F6 Mn1 Na1 Rb2, thin (100)-oriented layer, about 12 Å thick, with Br for the outermost F
functional: r²SCAN
remark: doubtful
vacuum work function: 5.24 eV

N5 Ti2 W3 [P-6m2, #187], substitutional oxygen impurity at the nitrogen site (site 2 of 3), 1 in 20
functional: AM05
density of states within about 0.4 eV of the Fermi energy: 0.348 states/eV per atom

VCr7Fe [Fmm2]
functional: PBEsol
enthalpy of formation: 0.01 eV atom⁻¹

alpha-iron, (1 1 0) surface plane, 7.9 Å film
functional: r²SCAN
vacuum work function: 4.88 eV
experimental value: work function 5.05 eV (bcc, single crystal, (110) face)